Computed values

Compound, Symmetry, Functional, % change in a per 1% change in cell volume, Relative change in cell parameter c (%) for a relative volume change of 1%
SnNbS2, P63/mmc, DFT (r2SCAN), 0.33, 0.34
CaTiIrO6, #163, DFT (r2SCAN), 0.15, 0.70